Calculated properties

otherwise H-covered Si(001)-2×1, band of the antisymmetric Ge-H stretch of GeH3 bonded to Si (mixed with the antisymmetric Ge-H stretch of GeH3 bonded to Ge; 2 modes per cell) at the reacting site after the step Ge2H6(g) → GeH3* + GeH3* (at neighbouring atoms of two dimers in one row (bare Si and bare Ge)), 2.4 nm² cell
functional: GGA-PBEsol
remark: not checked against measurements; the product may have lower forms; rough, from few k-points
absolute IR intensity A per cell (E ∥ surface, both directions summed): 100 km/mol

AlN(10-10) fully covered with Al–NH2 and N–H groups (one adsorbate per top-layer Al or N), band of the skeletal bend at CH2 bonded to C and N (mixed with the antisymmetric Hf-N stretch of N bonded to two C and Hf; skeletal bend at N bonded to two C and Hf; one mode per cell) at the reacting site after the step N-H* + Hf(NEtMe)4 → N-Hf(NEtMe)3* + HNEtMe, 0.9 nm² cell
functional: GGA-PBEsol
remark: not checked against measurements; the product may have lower forms
per-cell infrared absorption intensity for light polarized normal to the surface: 2.0 km/mol

β-Si3N4(0001) with 6.0 NH2 and 6.0 NH per nm², band of the rock of NH2 bonded to Si (2 modes per cell) at the reacting site before the step N-H* + Si(nPr)Cl3 → N-Si(nPr)Cl2* + HCl, 1.5 nm² cell
functional: r2SCAN+rVV10
remark: not checked against measurements; less sure, as it couples to atoms that were held
per-cell infrared absorption intensity for light polarized normal to the surface: 0.3 km/mol

adsorbate-free Ge(100) with tilted dimers in a p(2×2) arrangement, band of the Hf-Cl stretch of Cl bonded to Ge and Hf (one mode per cell) at the reacting site after the step HfCl4 → HfCl3* + Cl*, 1.3 nm² cell
functional: r2SCAN+rVV10
remark: not checked against measurements; this method's intensities are noisy on Si and Ge, and weak ones by twofold or more; the product may have lower forms
per-cell infrared absorption intensity for light polarized normal to the surface: 0.5 km/mol

α-cristobalite SiO2(101) with 4.9 single silanols per nm², band of the O-H stretch of weakly hydrogen-bonded OH bonded to Si (2 modes per cell) at the reacting site before the step O-H* + HfCp(NMe2)3 → O-Hf(C5H5)(NMe2)2* + HNMe2, 1.6 nm² cell
functional: GGA-PBEsol
remark: not checked against measurements
per-cell infrared absorption intensity for light polarized normal to the surface: 29 km/mol

hydroxylated m-HfO2(-111) with 2.3 terminal and 2.3 bridging OH groups per nm², band of the bend of OH bonded to two Hf (mixed with the W-O stretch of O bonded to W; the highest in wavenumber of 4 such; one mode per cell) at the reacting site after the step O-H* + WF6 → O-WF5* + HF, 1.3 nm² cell
functional: rev-vdW-DF2
remark: not checked against measurements; the product may have lower forms
per-cell infrared absorption intensity for light polarized normal to the surface: 1.6 km/mol

clean Ru(0001), band of the C-H stretch of CH3 bonded to Ru and Si (the 2nd highest in wavenumber of 3 such; one mode per cell) at the reacting site before the step Cl* + SiMe3* → SiMe3Cl (earlier: SiMe3Cl dissociates at its bond to Cl), 1.0 nm² cell
functional: r2SCAN+rVV10
remark: not checked against measurements
per-cell infrared absorption intensity for light polarized normal to the surface: 1.3 km/mol

hydroxylated α-Al2O3(0001), with 15.3 bridging OH per nm², band of the Al-O stretch of OH bonded to two Al (3 modes per cell) at the reacting site after the step O-H* + Hf(MeCp)2Me(OMe) → O-Hf(MeCp)2(OMe)* + CH4, 1.4 nm² cell
functional: rev-vdW-DF2
remark: not checked against measurements; the product may have lower forms
per-cell infrared absorption intensity for light polarized normal to the surface: 130 km/mol

TiN(111), with a full layer of O in the places of the next N, band of the symmetric Ti-O stretch of O bonded to three Ti (the highest in wavenumber of 3 such; one mode per cell), 0.9 nm² cell
functional: r2SCAN+rVV10
remark: not checked against measurements; an idealized termination
per-cell infrared absorption intensity for light polarized normal to the surface: 140 km/mol

amorphous Si2N2O surface terminated with 1.7 NH2, 3.4 OH and 3.4 NH groups per nm², band of the antisymmetric N-H stretch of NH2 bonded to Si (2 modes per cell), 1.2 nm² cell
functional: GGA-PBEsol
remark: not checked against measurements; one small patch, and a learned potential made the glass; rough, from few k-points
absolute IR intensity A per cell (E ∥ surface, both directions summed): 91 km/mol

hydroxyl-covered wurtzite-type ZnO(0001) with 5.6 bridged OH groups per nm², band of the bend of OH bonded to three Zn (the lower in wavenumber of 2 such; one mode per cell) at the reacting site before the step O-H* + SiMe3(NMe2) → O-SiMe3* + HNMe2, 1.1 nm² cell
functional: GGA-PBEsol
remark: not checked against measurements; the slab has an unscreened polarization field; less sure, as it couples to atoms that were held
per-cell infrared absorption intensity for light polarized normal to the surface: 0.0 km/mol

GaAs(100)-(2×2), ending in As dimers with one H each, band of the As-H stretch of AsH bonded to As and two Ga (4 modes per cell), 1.3 nm² cell
functional: GGA-PBEsol
remark: not checked against measurements; rough, from few k-points
absolute IR intensity A per cell (E ∥ surface, both directions summed): 48 km/mol

clean Cu(111), band of the symmetric Cu-N stretch of NH bonded to C and two Cu (one mode per cell) at the reacting site after the step aniline → NHPh* + H* (aniline dissociates at a bond to H), 0.9 nm² cell
functional: rev-vdW-DF2
remark: not checked against measurements; the product may have lower forms
per-cell infrared absorption intensity for light polarized normal to the surface: 3.5 km/mol

Si0.5Ge0.5(100)-(2×1), with one H on each dimer atom, band of the antisymmetric Mo-O stretch of O bonded to Mo (one mode per cell) at the reacting site after the step Si-H* + MoO2Cl2 → Si-MoO2Cl* + HCl, 1.2 nm² cell
functional: rev-vdW-DF2
remark: not checked against measurements; one random arrangement of the alloy; the product may have lower forms
per-cell infrared absorption intensity for light polarized normal to the surface: 10 km/mol

4H-SiC(11-20) slab with H atoms on the remaining surface sites, band of the bend of SiH bonded to three C (6 modes per cell) at the reacting site before the step SiH4(g) → SiH3* + H* (at two bonded surface atoms (bare Si and bare C)), 1.1 nm² cell
functional: r2SCAN+rVV10
remark: not checked against measurements; less sure, as it couples to atoms that were held
per-cell infrared absorption intensity for light polarized normal to the surface: 18 km/mol